Calculated properties

SrMgFe₂Ti₂(PO₄)₆ (R3)
functional: r2SCAN+U
formation energy: -2.7 eV/atom

Ba₃SrHfO₆ (R3̄c)
functional: HSE06
formation energy: -3.0 eV/atom

AgHg₈Cd₂₃Te₃₂ (P4̄2m)
functional: r2SCAN+rVV10
formation energy: -0.4 eV/atom

Y₁₆C₇SbS₈ (P1̄)
functional: HSE06
formation energy: -1.5 eV/atom

Mn₇As₁₀O₁₈Cl₈ (P1̄)
functional: r2SCAN+U+rVV10
formation energy: -1.5 eV/atom

ordered InSb₀.₅P₀.₅ (I4̄2d)
functional: HSE06+D3
formation energy: -0.2 eV/atom

neptunyl(VI) fluoride (NpO₂F₂) (R3̄m)
functional: r2SCAN+rVV10
formation energy: -3.2 eV/atom

Y₂Cr₂O₇ pyrochlore
functional: r2SCAN
formation energy: -3.0 eV/atom

V₃Mn₂Ru (P4/mmm), NM calculation
functional: r2SCAN
formation energy: -0.2 eV/atom

Sr₂AlCrAsO₃ (P4/nmm)
functional: r2SCAN
formation energy: -2.4 eV/atom

Ag₂HgSiTe₃Se (P1)
functional: r2SCAN+rVV10
formation energy: -0.1 eV/atom

cadmium silicon diphosphide (CdSiP₂) (I4̄2d)
functional: r2SCAN
formation energy: -0.3 eV/atom
experiment: formation enthalpy = -108.8 kJ/mol, or -0.2819 eV/atom

Y₃BiS₆ (P2₁/m)
functional: r2SCAN
formation energy: -1.9 eV/atom

TaCo₃Ga₂ (P3̄m1)
functional: r2SCAN
formation energy: -0.3 eV/atom

tetragonal Nb₄N₃
functional: LDA
formation energy: -1.3 eV/atom

Np₂Ni₃Si (P6₃/mmc)
functional: r2SCAN
formation energy: -0.5 eV/atom

Sr₂GdOsO₆ (C2/m)
functional: r2SCAN
formation energy: -2.7 eV/atom

orthorhombic CaTiO3 (Pnma)
functional: HSE06+D3
formation energy: -3.4 eV/atom
experiment: formation enthalpy = -1660.6 kJ/mol (298 K)

Bi₂In₄Se₉ (P2₁/m)
functional: HSE06+D3
formation energy: -0.6 eV/atom

LiCa7Zr8(BO3)16 (P1)
functional: PBE0
formation energy: -3.0 eV/atom

Gd₇BiNi₈O₁₆ (C2/m)
functional: HSE06
formation energy: -2.3 eV/atom

Sr2FeO3F (P4/nmm)
functional: r2SCAN+U
formation energy: -2.9 eV/atom

LiY3Ga2 (P4/mmm)
functional: r2SCAN
formation energy: -0.4 eV/atom

Pr3Co2Sn7 (Cmmm)
functional: r2SCAN
formation energy: -0.5 eV/atom

TaCoNi₂ (Amm2)
functional: r2SCAN
formation energy: -0.3 eV/atom

Zr₃C₂ (R3̄m), NM calculation
functional: r2SCAN
formation energy: -0.8 eV/atom

V₂P₅O₁₆ (P2/c)
functional: r2SCAN
formation energy: -2.4 eV/atom

NiCu₂Zn₅ (I4/mmm)
functional: r2SCAN+rVV10
formation energy: -0.1 eV/atom

Sn₂Te₂Se (R3̄m)
functional: LDA
formation energy: -0.3 eV/atom

MgGa₂Te₂Se₂ (C2)
functional: HSEsol
formation energy: -0.7 eV/atom

Mn₂Ga₃ (Cmmm)
functional: r2SCAN
formation energy: -0.2 eV/atom

LaAlGe2O7 (P21/c)
functional: r2SCAN
formation energy: -2.7 eV/atom